Calculated properties

RPBE//r2SCAN+rVV10 run on Si(111), with one H on each top Si atom, etch step (*Si)GeH2(OH) + HCl(g) → *SiH + GeH2Cl(OH)(g) (HCl breaking the last Ge-Si back bond), 1.15 nm² cell (remark: not checked against measurements) finished: E_ads of the reactant (negative if bound) = -0.12 eV, energy of reaction for infinitely separated reactants and products = -0.59 eV, final-state energy relative to the separated reactants (products still adsorbed) = -0.50 eV, E_des of the gaseous product = -0.09 eV